{"compound": "gaseous SF", "system": "name: sulfur monofluoride", "method": "CCSD(T)//ωB97X-D3(BJ)", "remark": "not checked against measurements", "vertical ionization energy [eV]": 10.25, "vertical electron affinity [eV]": 2.04, "anion vertical detachment energy [eV]": 2.38}
{"compound": "gaseous MoH2", "system": "name: molybdenum dihydride", "method": "B2GP-PLYP-D3(BJ)//ωB97X-D3(BJ)", "remark": "not checked against measurements", "vertical ionization energy [eV]": 8.24, "adiabatic ionization energy (the cation is rearranged) [eV]": 6.96, "vertical electron affinity [eV]": 0.30, "adiabatic electron affinity [eV]": 0.93, "anion vertical detachment energy [eV]": 2.06}